Task: estimate the RPBE//rev-vdW-DF2 result for the reaction Ir(EtCp)(cod)* → Ir(EtCp)* + cod* on Ir(111) precovered with 0.6 (EtCp) per nm² (1.61 nm² cell, cod: 1,5-cyclooctadiene) (remark: a lower path, on which other bonds change too, may exist; DFT didn't follow the whole path; the reactant is unbound in this method, so this means little).
Answer: activation barrier relative to the adsorbed reactant 1.77 eV

Q: What does r2SCAN meta-GGA give for a Ga atom (bonded to 4 O at 1.80 to 1.86 Å) in gallium zinc oxide (amorphous, 2 Ga per 1 Zn) (defect-free quenched configuration #4) (remark: such values missed their lab check; a learned potential made the glass)?
A: The ⁷¹Ga quadrupolar coupling constant C_Q is -18.0 MHz and the asymmetry parameter of the nuclear quadrupole interaction is 0.24.

Task: estimate the r2SCAN meta-GGA result for cleavage along a (10-10) plane doped with Zn at Al sites in hexagonal AlN (P63mc) (wurtzite, 1.62 Zn atoms/nm² (1 per 4 primitive surface cells), charge-neutral supercell, cleaved across an interlayer spacing of 1.79 Å, both faces terminated by Al and N) (remark: not checked against measurements).
Answer: change in unrelaxed cleavage energy per Zn atom with respect to the pristine crystal -1.71 eV, maximum traction under rigid separation 42.0 GPa and relative change in peak traction with respect to the pure crystal -5.6 %

Task: estimate the r²SCAN+rVV10//rev-vdW-DF2 result for AlH(CH3)2* → Al(CH3)2* + H* over Al-terminated RuAl(100) in the presence of 6.5 CH3 per nm² (supercell area of 1.07 nm²) (remark: this method puts whole depositions too far uphill; the layer rearranges into a higher form than its reference, and a lower one may exist; an adsorbed state may be short-lived).
Answer: reaction energy at infinite separation of the adsorbed species 0.51 eV

Task: estimate the r2SCAN meta-GGA result for As migration by the vacancy mechanism in zinc-blende InP (F-43m) (path: the lowest for long-range travel, on P's site, paired with a vacancy of P, charge -1) (remark: a rival form or path lies close; this method missed its lab check).
Answer: activation volume for migration (positive when the barrier increases with pressure) 6.9 Å^3, lowest slope of migration energy vs. tensile biaxial strain in the (001) plane among hop orientations -120 meV/%, biaxial strain sensitivity of the activation energy for migration, (001) plane, tension positive, signed maximum over orientations 117 meV/%, (∂Em/∂ε)_min over orientations, uniaxial stress along [110], tension positive -97 meV/% and (∂Em/∂ε)_max over orientations, uniaxial stress along [110], tension positive 95 meV/%

Q: What does HSE06 hybrid DFT give for phosphorus on the silicon site neighboring a silicon monovacancy in alpha-quartz SiO2 (total magnetization (μB): 2 for q = +1, 1 for q = 0) (remark: one vibration describes it poorly; from an extrapolated curve; such barriers missed their lab check, and real ones can be far lower)?
A: The classical electron-capture energy barrier from the crossing of the configuration-coordinate curves, initial charge +1 is 0.39 eV.

Q: What does r²SCAN+rVV10 give for planar-constrained hexagonal h-AlN with 8.33% of the cations replaced by Mg and 8.33% by Si (in-plane cell vectors of the wurtzite phase's (0001) plane scaled by +3% biaxial strain, one special quasi-random Al40Mg4Si4N48 cell)?
A: The effective coordination of N atoms is 4.1 and the average bond distance of N to its bonded neighbors is 1.890 angstrom.

Task: estimate the HSE06 hybrid DFT result for Zn on Si's site next to interstitial Ni in diamond cubic Si (Fd-3m) (charge 0, spin 1, about C3v symmetry, nucleus: Si with 4 Si at 2.34 to 2.36 Å, 4.92 Å from the atom with the most spin, mean of 3 alike) (remark: the ground state is unsure; the isotropic part lacks core polarization).
Answer: smallest-magnitude principal value of the ²⁹Si hyperfine tensor -5.91 MHz, ²⁹Si A-tensor principal component of second-largest magnitude -5.93 MHz and ²⁹Si principal hyperfine coupling constant of largest magnitude -10.9 MHz

Task: estimate the r2SCAN meta-GGA result for an O atom (bonded to 1 In, 2 Ga and 1 Zn; to 1 In, 1 Ga and 1 Zn without the defect; 2.57 Å from the defect) at interstitial H (charge -1; as H on metal; nearest metals Ga at 1.8 Å, In at 1.9 Å, Ga at 2.2 Å, Ga at 3.2 Å and Ga at 3.3 Å) in In-Ga-Zn oxide (amorphous, 1:4:1 metal atomic ratio) (remark: not checked against measurements; a learned potential made the glass; usually not the lowest form at this charge; includes a lasting rearrangement of the glass; without the cell's charged background, about 0.2 eV higher per unit of positive charge; with the core hole its sign may differ).
Answer: initial-state O 1s core-level binding energy shift relative to the O average in the defect-free film 0.20 eV and defect-induced initial-state shift in the O 1s binding energy of the same atom 0.40 eV

Task: estimate the r2SCAN meta-GGA result for interstitial H near the interfaces of HfO2 over SiO2 on Si(001) (1.3 Å inside the amorphous HfO2 layer from interface 3 (second SiO2/HfO2 boundary), coordinated by 1 O when q = +1 and by 2 Hf when q = -1) (remark: one site in one model; includes a wider rearrangement of the stack; not converged with the cell's size; the same calculation in HSE06 missed its lab check).
Answer: thermodynamic transition level ε(+1/-1) relative to the Si valence band maximum 0.12 eV

Task: estimate the PBEsol on HSE06 geometries result for palladium on the gallium site in β-Ga2O3 (charge -1, spin 1, on the Ga site with 6 O at a mean 2.00 Å, about Cs symmetry, nucleus: Ga with 6 O at 1.89 to 2.09 Å, 3.06 Å from the atom with the most spin, mean of 2 alike).
Answer: ⁶⁹Ga nuclear quadrupole coupling eQV_zz/h -6.85 MHz and integrated spin magnetization in the atom's Voronoi volume 0.000 electrons

Q: What does PBE0-D3(BJ) on r²SCAN+rVV10 geometries give for the reaction Ge-S + NH3 → Ge-NH2 + H-S of one molecule with one Ge-S bond in GeS2 glass (attack on the Ge of an GeS3 unit at one 2.15 Å bond chosen for a low saddle point, leaving S shared by 2 Ge with a bridging angle of 105°) (remark: the same calculation in r2SCAN+rVV10 missed its lab check on reaction energies; a learned potential made the glass; other bonds change too; includes a settling of the glass itself)?
A: The reaction energy relative to the gas-phase molecule and the pristine glass (negative = exothermic) is -0.98 eV.

Task: estimate the r2SCAN meta-GGA result for an O atom (bonded to 1 In and 3 Zn at 1.98 to 2.33 Å) in indium zinc oxide (amorphous, 1 In per 3 Zn) (defect-free quenched configuration #5) (remark: such values missed their lab check; a learned potential made the glass).
Answer: ¹⁷O quadrupolar coupling constant C_Q 2.70 MHz and asymmetry parameter of the nuclear quadrupole interaction 0.10

Task: estimate the r²SCAN+rVV10 result for the reaction Ba(NMe2)* + F* + Ga(NMe2)3(g) → Ba(NMe2)2* + GaF(NMe2)2(g) at a top Ba atom (originally bonded to 7 F) on BaF2(111) facet (1.48 nm² supercell) (remark: not checked against measurements).
Answer: ΔE_uptake of the ligand 1.46 eV

Q: What does r²SCAN+rVV10 with HSE06 band edges + a hydrogenic model with r²SCAN's band mass give for interstitial Li in AlSb (F-43m) (remark: a lower state may be missing; spin-orbit coupling matters here, and is left out)?
A: The (+/0) thermodynamic transition level above the valence band edge is 1.72 eV and the (+/0) thermodynamic transition level below the conduction band edge is 0.03 eV.

Task: estimate the r2SCAN meta-GGA result for tellurium on the cadmium site in sphalerite-type CdTe (net charge 0 e).
Answer: Bader partial charge q on one tellurium atom lying 0.5 Å from the defect center 0.12 e, Te Bader charge (mean of 3 atoms, 3.0 Å from defect centre) -0.46 e, Bader partial charge q on one tellurium atom lying 3.3 Å from the defect center -0.55 e, Cd Bader charge (mean of 3 atoms, 4.4 Å from defect centre) 0.60 e, Cd Bader charge (mean of 2 atoms, 4.7 Å from defect centre) 0.59 e and Te Bader charge (mean of 3 atoms, 5.0 Å from defect centre) -0.59 e